DFT results

bare Cu(111), surface Cu atom (bonded to 9 Cu, and to O of the adsorbate; 0.1 Å above the adsorbate-free surface's top heavy atom; one of 2 alike) beside intact adsorbed MoO2Cl2, coverage 1.14 per nm² by r²SCAN ΔSCF on r²SCAN+rVV10 geometries (remark: its lab check passed, but had no case like this; partly dissociated, with a bond stretched by over 18%; at best metastable, as a reacted form is lower) -> Cu 2p3/2 BE (vs. E<sub>F</sub>, one-point calibration to experiment) 932.56 eV, ΔBE(Cu 2p3/2) vs. the substrate peak -0.24 eV, Cu 2p3/2 XPS shift due to initial-state effects, measured from the substrate's own peak -0.32 eV, final-state (screening) contribution to the Cu 2p3/2 binding energy shift from the substrate line 0.08 eV